Computed values

Compound	System	Functional	Remark	Result
HI* → H* + I* on hexagonal MoSi2(10-11) (Si-terminated)	-	rev-vdW-DF2	-	stretched I-H bond length in the TS geometry (bond breaking) 1.83 angstrom; ν‡ (magnitude of the imaginary frequency, fixed slab) 125 1/cm; net charge on the adsorbate at the saddle point (Bader partitioning) -0.15 e; zero-point energy contribution to the forward activation barrier -0.04 eV
the reaction HI* → H* + I* on Al/Ni-terminated NiAl(110) precovered with 10.7 O per nm²	0.94 nm² cell	rev-vdW-DF2	the surface itself rearranges; the saddle is mainly another motion than the bond's breaking	stretched I-H bond length in the TS geometry (bond breaking) 1.64 angstrom; ν‡ (magnitude of the imaginary frequency, fixed slab) 181 1/cm; net charge on the adsorbate at the saddle point (Bader partitioning) 0.03 e; zero-point energy contribution to the forward activation barrier -0.03 eV
the reaction HI* → H* + I* on Ni-terminated δ-Ni2Si(100) (axes b < a < c)	-	rev-vdW-DF2	the saddle is mainly another motion than the bond's breaking	stretched I-H bond length in the TS geometry (bond breaking) 1.66 angstrom; ν‡ (magnitude of the imaginary frequency, fixed slab) 35 1/cm; net charge on the adsorbate at the saddle point (Bader partitioning) 0.10 e; zero-point energy contribution to the forward activation barrier -0.02 eV
adsorbed HI + adsorbed Cl → adsorbed HCl + adsorbed I over Co(0001)	-	rev-vdW-DF2	-	stretched I-H bond length in the TS geometry (bond breaking) 1.78 angstrom; transition-state H–Cl distance for the bond being formed 1.88 angstrom; ν‡ (magnitude of the imaginary frequency, fixed slab) 58 1/cm; net charge on the adsorbate at the saddle point (Bader partitioning) -0.41 e; zero-point energy contribution to the forward activation barrier -0.03 eV
H–I bond cleavage in adsorbed HI on Mo(110), leaving H* and I*	-	rev-vdW-DF2	the saddle is mainly another motion than the bond's breaking	stretched I-H bond length in the TS geometry (bond breaking) 1.74 angstrom; ν‡ (magnitude of the imaginary frequency, fixed slab) 69 1/cm; net charge on the adsorbate at the saddle point (Bader partitioning) -0.10 e; zero-point energy contribution to the forward activation barrier -0.02 eV
reaction HI* + F* → HF* + I* on Ru(0001) precovered with 11.8 O per nm²	A = 1.02 nm²	rev-vdW-DF2	the barrier may be too low, as DFT didn't follow the whole path; DFT didn't follow the whole path	stretched I-H bond length in the TS geometry (bond breaking) 1.76 angstrom; transition-state H–F distance for the bond being formed 1.35 angstrom; ν‡ (magnitude of the imaginary frequency, fixed slab) 267 1/cm; net charge on the adsorbate at the saddle point (Bader partitioning) -0.39 e; zero-point energy contribution to the forward activation barrier -0.05 eV
adsorbed HI + adsorbed Cl → adsorbed HCl + adsorbed I over W(110)	-	rev-vdW-DF2	-	stretched I-H bond length in the TS geometry (bond breaking) 1.85 angstrom; transition-state H–Cl distance for the bond being formed 1.71 angstrom; ν‡ (magnitude of the imaginary frequency, fixed slab) 237 1/cm; net charge on the adsorbate at the saddle point (Bader partitioning) -0.56 e; zero-point energy contribution to the forward activation barrier -0.04 eV
reaction HI* → H* + I* on Mo/N-terminated β-Mo2N(001)	-	rev-vdW-DF2	-	stretched I-H bond length in the TS geometry (bond breaking) 1.84 angstrom; ν‡ (magnitude of the imaginary frequency, fixed slab) 363 1/cm; net charge on the adsorbate at the saddle point (Bader partitioning) -0.20 e; zero-point energy contribution to the forward activation barrier -0.05 eV
HI* → H* + I* on I-precovered Rh(111) (6.0 I atoms/nm²)	A = 1.01 nm²	rev-vdW-DF2	the saddle is mainly another motion than the bond's breaking	stretched I-H bond length in the TS geometry (bond breaking) 1.73 angstrom; ν‡ (magnitude of the imaginary frequency, fixed slab) 556 1/cm; net charge on the adsorbate at the saddle point (Bader partitioning) 0.06 e; zero-point energy contribution to the forward activation barrier -0.04 eV